Within optB88-vdW//r2SCAN+rVV10, H2O adsorbed on a full inhibitor layer of 2,2,6,6-tetramethyl-3,5-heptanedione (enol) (bound by Hthd + OH* → C11H19O2* + H2O; 1.4 per nm²) on OH-terminated amorphous SiO2 (4.1 OH nm⁻²) (1.45 nm² cell) (remark: r2SCAN+rVV10 missed its lab check on layers' densities and losses; one patch of a glass that a learned potential made; the reference surface relaxed to a lower form; the slab has a lower form) is found to have a non-dissociative adsorption energy (negative if bound) of -0.47 eV.
Within optB88-vdW//r2SCAN+rVV10, (cyclopentadienyl)tris(dimethylamido)hafnium adsorbed on a full inhibitor layer of pyridine (bound by pyridine → C5H4N* + ½ H2; 4.7 per nm²), less one molecule per cell, on clean W(110) (1.48 nm² cell) (remark: not checked against measurements) is found to have a non-dissociative adsorption energy (negative if bound) of -1.14 eV.
Within HSE06-D3(BJ)//r2SCAN+rVV10, iodoethane adsorbed on a-Si3N4 surface bearing 4.3 NH2 groups and 4.3 NH groups per nm² (1.16 nm² cell) (remark: not checked against measurements; one patch of a glass that a learned potential made; the slab has a lower form) is found to have a non-dissociative adsorption energy (negative if bound) of -0.71 eV.
Within rev-vdW-DF2//r2SCAN+rVV10, RuO4 adsorbed on a full inhibitor layer of pivalic acid (bound by tBuCOOH → C5H9O2* + ½ H2; 3.8 per nm²) on bare Ru(0001) (1.57 nm² cell) (remark: not checked against measurements; its electronic state is in doubt; the inhibitors move aside, over an unknown barrier) is found to have a non-dissociative adsorption energy (negative if bound) of -4.02 eV.